Computed values

ZrIrSn in P6̄2c; r²SCAN; electronic DOS in a window of about ±0.4 eV centered on the Fermi energy 0.332 states/eV per atom
PdTe₅ in P2/m, Pb substituting for Pd, 1 of 4 replaced; vdW-DF3-opt1; electronic DOS in a window of about ±0.4 eV centered on the Fermi energy 0.496 states/eV per atom
Ta2N in P-31m, Sr substituting for Ta, 1 in 18; LDA; electronic DOS in a window of about ±0.4 eV centered on the Fermi energy 0.338 states/eV per atom
Ni3Cu in P4/mmm, Fe substituting for Cu, 1 in 8; r²SCAN; electronic DOS in a window of about ±0.4 eV centered on the Fermi energy 0.972 states/eV per atom; spin polarisation in the vicinity of the Fermi level -68.55 %; total spin moment m_s of the cell 18.95 μB; largest local magnetic moment (spin contribution) 3.167 μB
Hf₃NbCN₂ in Imm2; r²SCAN-L; electronic DOS in a window of about ±0.4 eV centered on the Fermi energy 0.454 states/eV per atom
BaScP in P4/nmm, neutral Sc-on-Ba antisite, simulation box of 24 atoms; LDA; electronic DOS in a window of about ±0.4 eV centered on the Fermi energy 1.134 states/eV per atom
Ca₄RhPd₃ in P4/mmm; rev-vdW-DF2; electronic DOS in a window of about ±0.4 eV centered on the Fermi energy 0.405 states/eV per atom
CoCu₅Pd₃ in Imm2; r²SCAN; electronic DOS in a window of about ±0.4 eV centered on the Fermi energy 0.447 states/eV per atom; spin polarisation in the vicinity of the Fermi level -33.66 %; largest local magnetic moment (spin contribution) 2.172 μB
MoAs₂ in Cmc2₁, neutral Mo vacancy, simulation box of 36 atoms; LDA; electronic DOS in a window of about ±0.4 eV centered on the Fermi energy 0.331 states/eV per atom
Ta₂Nb₅Pd in I4/mmm; PBEsol; electronic DOS in a window of about ±0.4 eV centered on the Fermi energy 0.991 states/eV per atom
Nb₄FeP in P4/mcc; PBEsol; electronic DOS in a window of about ±0.4 eV centered on the Fermi energy 0.977 states/eV per atom
NbCo₄Ag in F4̄3m; HSE06 (remark: doubtful: the run may have ended in a false, metastable or unconverged electronic or spin state); electronic DOS in a window of about ±0.4 eV centered on the Fermi energy 0.565 states/eV per atom; spin polarisation in the vicinity of the Fermi level -46.21 %
layered perovskite Sr₂RuO₄, Sc substituting for Sr, 1 of 10 replaced; HSE06; electronic DOS in a window of about ±0.4 eV centered on the Fermi energy 0.271 states/eV per atom
Ti₆Ir₇Al₁₆ in Fm3̄m, neutral Ir vacancy (site 1 of 2), simulation box of 29 atoms; HSE06; electronic DOS in a window of about ±0.4 eV centered on the Fermi energy 0.335 states/eV per atom
IrNiGe₂Si₂ in R3̄m, Bi substituting for Ge, 1 of 8 replaced; r²SCAN; electronic DOS in a window of about ±0.4 eV centered on the Fermi energy 0.279 states/eV per atom
Sc₄Ni₃Sn in C2/m; OFR2; electronic DOS in a window of about ±0.4 eV centered on the Fermi energy 0.679 states/eV per atom